Calculated properties

crystal; case; theory; shortest bond length Si-Si [Å]; longest bond length Si-Si [Å]; bond length Si-S (to the adsorbate) [Å]
bare Si(100), with buckled dimers (p(2×2)); "surface Si atom (bonded to 3 Si, and to S of the adsorbate; 0.5 Å below the adsorbate-free surface's top heavy atom; one of 2 alike) beside adsorbed atomic S, coverage 0.85 per nm²"; r2SCAN+rVV10; 2.31; 2.35; 2.19